{"formula": "baddeleyite (ZrO2)", "case": "F_O–Al_Zr pair, charge 0, on the O site with 3 Zr at 2.05 to 2.16 Å, atom: Zr with 6 O at 2.04 to 2.25 Å and 1 F at 2.20 Å, 2.2 Å from the defect", "xc": "DFT (r2SCAN)", "ground-state q_Bader(Zr) [e]": 2.67, "change in Zr Bader charge relative to the perfect crystal [e]": 0.01}